Simulation summary

## fluorine substituting for oxygen in amorphous InGaZnO₄ with a low density of 4.75 g/cm³, charge +1, as a fluoride ion, with F bonded to In at 2.10 Å, In at 2.21 Å
r²SCAN results
remark: a learned potential made the glass
harmonic frequency of the defect's highest localized mode with the host clamped: 412 cm-1
net Bader charge of that fluorine atom: -0.78 e